## B_S defect in a free-standing 2H-WS2 monolayer
r2SCAN+rVV10 results
thermodynamically stable charge state with the Fermi level at mid-gap: -1 e

## Os_W defect in a free-standing 2H-WSe2 monolayer
r2SCAN+rVV10 results
thermodynamically stable charge state with the Fermi level at mid-gap: 0.00 e

## substrate-free 1L 2H-MoS2 with one Sb adatom
r2SCAN+rVV10 results
thermodynamically stable charge state with the Fermi level at mid-gap: 0.00 e